Be4ReN5 (Cc), compare: mixture
functional: GGA-PBE
volume in PBE: 8.71 Å³ per atom
formation energy in PBE: -0.635 eV per atom

BeBF5 (Cmc21)
functional: DD-r²SCANH
calculated band gap: 15.7 eV

Cr3In2O12 (C2), without spin polarization
functional: GGA-PBE
formation energy: -1.6 eV/atom

BeB2CN4 (I-4)
functional: r²SCAN
net magnetic moment: 0.0 μB/atom